DFT results

Q: What does PET-OMAD-S+D3(BJ) (machine-learned potential) give for Li2TiCl6 in P-31m, #162?
A: The C44 is 7.14 GPa and the Voigt-Reuss-Hill Poisson ratio ν_VRH is 0.246.

Q: What does PET-OMat-S (machine-learned potential) give for Zr2AuAl3 in R-3m, #166?
A: The C44 is 78.20 GPa, the Voigt-Reuss-Hill Poisson ratio ν_VRH is 0.225, the polycrystalline P-wave velocity is 5.633 km/s, the polycrystalline transverse sound velocity is 3.357 km/s and the Debye temperature (elastic) is 423.3 K.

Task: estimate the DFT (r2SCAN) result for SbCr2AlO6 in R3, #146.
Answer: C44 96.59 GPa, largest on-site spin moment 2.597 μB, Voigt-Reuss-Hill Poisson ratio ν_VRH 0.316, polycrystalline P-wave velocity 7.534 km/s, polycrystalline transverse sound velocity 3.911 km/s and Debye temperature (elastic) 594.5 K

Q: What does PET-OMAD-S (machine-learned potential) give for Hf2InN in R3m, #160?
A: The C44 is 72.01 GPa, the Voigt-Reuss-Hill Poisson ratio ν_VRH is 0.281, the polycrystalline P-wave velocity is 4.381 km/s, the polycrystalline transverse sound velocity is 2.419 km/s and the Debye temperature (elastic) is 315.5 K.

Task: estimate the DFT (r2SCAN) result for Y3Tl in Pm-3m, #221.
Answer: C44 26.66 GPa, Voigt-Reuss-Hill Poisson ratio ν_VRH 0.294, polycrystalline P-wave velocity 3.432 km/s, polycrystalline transverse sound velocity 1.855 km/s and Debye temperature (elastic) 201.4 K

Task: estimate the PET-MAD-S 1.6 (machine-learned potential) result for SrAgPb in P-62m, #189 (remark: doubtful: it relaxed to a cell whose proportions differ from the given one's by over 8%).
Answer: C44 20.27 GPa, Voigt-Reuss-Hill Poisson ratio ν_VRH 0.339, polycrystalline P-wave velocity 2.638 km/s, polycrystalline transverse sound velocity 1.304 km/s and Debye temperature (elastic) 142.4 K

Task: estimate the PET-OMat-S (machine-learned potential) result for Co4ZnIn3 in P4/mmm, #123.
Answer: C44 81.81 GPa, Voigt-Reuss-Hill Poisson ratio ν_VRH 0.312, polycrystalline P-wave velocity 4.698 km/s, polycrystalline transverse sound velocity 2.454 km/s and Debye temperature (elastic) 336.1 K

Task: estimate the MACE-MPA-0 (machine-learned potential) result for In2CoNiSb2 in R3m.
Answer: C44 40.59 GPa, Voigt-Reuss-Hill Poisson ratio ν_VRH 0.298, polycrystalline P-wave velocity 3.898 km/s, polycrystalline transverse sound velocity 2.092 km/s and Debye temperature (elastic) 254.8 K

Task: estimate the PET-MAD-S 1.6 (machine-learned potential) result for Ta6TiRu in I4/mmm, #139.
Answer: C44 63.07 GPa, Voigt-Reuss-Hill Poisson ratio ν_VRH 0.333, polycrystalline P-wave velocity 3.937 km/s, polycrystalline transverse sound velocity 1.971 km/s and Debye temperature (elastic) 255.1 K

Q: What does Stillinger-Weber (force field) give for Hg6STe5 in P3m1?
A: The C44 is 13.80 GPa, the Voigt-Reuss-Hill Poisson ratio ν_VRH is 0.348, the polycrystalline P-wave velocity is 2.865 km/s, the polycrystalline transverse sound velocity is 1.382 km/s and the Debye temperature (elastic) is 145.6 K.

Q: What does MACE-MPA-0 (machine-learned potential) give for Mg2In2O5 in P63/mmc, #194?
A: The C44 is 45.80 GPa, the Voigt-Reuss-Hill Poisson ratio ν_VRH is 0.346, the polycrystalline P-wave velocity is 6.013 km/s, the polycrystalline transverse sound velocity is 2.914 km/s and the Debye temperature (elastic) is 410.4 K.

Q: What does HSE12+SOC give for MgY in Pm-3m, #221 (at the lattice parameters of MgLa)?
A: The C44 is 36.91 GPa, the polycrystalline P-wave velocity is 4.385 km/s, the polycrystalline transverse sound velocity is 2.776 km/s and the Debye temperature (elastic) is 286.6 K.
Measurements on unstrained MgY (Pm-3m) find a C44 of 39 GPa.

Task: estimate the MEAM (force field) result for FeCoNi3 in R3m.
Answer: C44 67.56 GPa, Voigt-Reuss-Hill Poisson ratio ν_VRH 0.318, polycrystalline P-wave velocity 5.945 km/s, polycrystalline transverse sound velocity 3.069 km/s and Debye temperature (elastic) 457.6 K

Task: estimate the PET-OMat-S (machine-learned potential) result for ScRuSn5 in P4/mmm, #123.
Answer: C44 8.14 GPa, Voigt-Reuss-Hill Poisson ratio ν_VRH 0.436, polycrystalline P-wave velocity 3.315 km/s, polycrystalline transverse sound velocity 1.119 km/s and Debye temperature (elastic) 132.5 K

Q: What does PET-OMAD-S (machine-learned potential) give for Sr2Pt3LiAs4 in P-4m2, #115?
A: The C44 is 40.06 GPa, the Voigt-Reuss-Hill Poisson ratio ν_VRH is 0.355, the polycrystalline P-wave velocity is 3.877 km/s, the polycrystalline transverse sound velocity is 1.840 km/s and the Debye temperature (elastic) is 228.6 K.

Q: What does DFT (r2SCAN) give for CsPuCO5 in P63/mmc?
A: The C44 is 18.36 GPa, the largest on-site spin moment is 2.438 μB, the Voigt-Reuss-Hill Poisson ratio ν_VRH is 0.228, the polycrystalline P-wave velocity is 3.333 km/s, the polycrystalline transverse sound velocity is 1.979 km/s and the Debye temperature (elastic) is 253.8 K.

Task: estimate the PET-MAD-S 1.6 (machine-learned potential) result for AgCuCl6 in P312, #149.
Answer: C44 10.74 GPa, Voigt-Reuss-Hill Poisson ratio ν_VRH 0.366, polycrystalline P-wave velocity 3.791 km/s, polycrystalline transverse sound velocity 1.744 km/s and Debye temperature (elastic) 210.4 K

Task: estimate the PET-OMAD-S (machine-learned potential) result for Sc3Rh2Pt in P4/mmm, #123.
Answer: C44 59.05 GPa, Voigt-Reuss-Hill Poisson ratio ν_VRH 0.371, polycrystalline P-wave velocity 4.623 km/s, polycrystalline transverse sound velocity 2.091 km/s and Debye temperature (elastic) 275.6 K

Task: estimate the PET-OMat-S (machine-learned potential) result for PdFeO2 in R-3m, #166.
Answer: C44 41.95 GPa, Voigt-Reuss-Hill Poisson ratio ν_VRH 0.309, polycrystalline P-wave velocity 5.896 km/s, polycrystalline transverse sound velocity 3.102 km/s and Debye temperature (elastic) 450.6 K

Task: estimate the DFT (r2SCAN) result for Mg2Co2Sn in P4/mbm, #127 (remark: doubtful).
Answer: C44 44.30 GPa, Voigt-Reuss-Hill Poisson ratio ν_VRH 0.338, polycrystalline P-wave velocity 4.517 km/s, polycrystalline transverse sound velocity 2.236 km/s and Debye temperature (elastic) 290.8 K

Task: estimate the MACE-MPA-0 (machine-learned potential) result for CsSnSb in P63mc, #186.
Answer: C44 11.19 GPa, Voigt-Reuss-Hill Poisson ratio ν_VRH 0.265, polycrystalline P-wave velocity 2.535 km/s, polycrystalline transverse sound velocity 1.433 km/s and Debye temperature (elastic) 136.9 K

Task: estimate the DFT-PBEsol result for TiFe4Ir in F-43m, #216.
Answer: C44 134.5 GPa, largest on-site spin moment 1.691 μB, magnetocrystalline anisotropy energy (MAE, easy axis positive) 0.000 meV per atom, magnetocrystalline anisotropy constant K (K > 0 for an easy axis) 0.000 MJ/m³, orbital part of the moment on the most strongly magnetic element 0.082 μB and Voigt-Reuss-Hill Poisson ratio ν_VRH 0.281

Q: What does MACE-MPA-0 (machine-learned potential) give for Sc4NbGa3 in I4/mmm?
A: The C44 is 66.03 GPa, the Voigt-Reuss-Hill Poisson ratio ν_VRH is 0.288, the polycrystalline P-wave velocity is 5.213 km/s, the polycrystalline transverse sound velocity is 2.845 km/s and the Debye temperature (elastic) is 353.1 K.

Task: estimate the MACE-MPA-0 (machine-learned potential) result for Fe9Al2Pt in P-3m1.
Answer: C44 43.23 GPa, Voigt-Reuss-Hill Poisson ratio ν_VRH 0.360, polycrystalline P-wave velocity 5.054 km/s, polycrystalline transverse sound velocity 2.363 km/s and Debye temperature (elastic) 343.0 K

Task: estimate the PET-MAD-S 1.6 (machine-learned potential) result for CuHg2GaS4 in I-42m, #121.
Answer: C44 27.26 GPa, Voigt-Reuss-Hill Poisson ratio ν_VRH 0.357, polycrystalline P-wave velocity 3.870 km/s, polycrystalline transverse sound velocity 1.826 km/s and Debye temperature (elastic) 218.0 K

Task: estimate the PET-MAD-S 1.6 (machine-learned potential) result for Sn3GeSi10 in R3m.
Answer: C44 31.84 GPa, Voigt-Reuss-Hill Poisson ratio ν_VRH 0.271, calculated Vickers hardness (empirical relation) 5.849 GPa, polycrystalline P-wave velocity 5.835 km/s, polycrystalline transverse sound velocity 3.271 km/s and Debye temperature (elastic) 379.8 K

Task: estimate the PET-OMat-S+D3(BJ) (machine-learned potential) result for In7GaN5As3 in P3m1, #156.
Answer: C44 13.68 GPa, Voigt-Reuss-Hill Poisson ratio ν_VRH 0.374, calculated Vickers hardness (empirical relation) 3.537 GPa, polycrystalline P-wave velocity 4.303 km/s, polycrystalline transverse sound velocity 1.932 km/s and Debye temperature (elastic) 241.8 K

Task: estimate the MACE-MPA-0 (machine-learned potential) result for HfMo7 in P4/mmm, #123.
Answer: C44 83.05 GPa, Voigt-Reuss-Hill Poisson ratio ν_VRH 0.338, polycrystalline P-wave velocity 6.306 km/s, polycrystalline transverse sound velocity 3.120 km/s and Debye temperature (elastic) 411.5 K

Task: estimate the PET-OMAD-S (machine-learned potential) result for LiInGa4Se8 in P-42m, #111.
Answer: C44 16.72 GPa, Voigt-Reuss-Hill Poisson ratio ν_VRH 0.275, polycrystalline P-wave velocity 3.343 km/s, polycrystalline transverse sound velocity 1.863 km/s and Debye temperature (elastic) 212.4 K

Task: estimate the MACE-MPA-0 (machine-learned potential) result for Ti4AuAsC2 in P-6m2, #187.
Answer: C44 49.83 GPa, Voigt-Reuss-Hill Poisson ratio ν_VRH 0.329, polycrystalline P-wave velocity 5.396 km/s, polycrystalline transverse sound velocity 2.725 km/s and Debye temperature (elastic) 380.7 K

Task: estimate the EAM (force field) result for Fe3Ni5 in P4/mmm, #123.
Answer: C44 112.6 GPa, Voigt-Reuss-Hill Poisson ratio ν_VRH 0.317, polycrystalline P-wave velocity 5.218 km/s, polycrystalline transverse sound velocity 2.702 km/s and Debye temperature (elastic) 402.5 K

Task: estimate the MACE-MPA-0 (machine-learned potential) result for Fe3InSn2 in P6/mmm (remark: not the ground state).
Answer: C44 40.94 GPa, Voigt-Reuss-Hill Poisson ratio ν_VRH 0.290, polycrystalline P-wave velocity 4.381 km/s, polycrystalline transverse sound velocity 2.384 km/s and Debye temperature (elastic) 301.6 K